DFT results

At the PBEsol level, Zr$_{5}$GaCd$_{2}$ (I4/mcm, No. 140) shows a near-Fermi-level density of states (DOS, window half-width ≈ 0.4 eV) of 1.204 states/eV per atom. According to OFR2, RbMgCuTe$_{2}$ (I$\bar{4}$m2, No. 119) (uniaxially strained by +3% along [110], zero transverse strain) has a CBM effective mass of 0.19 m0.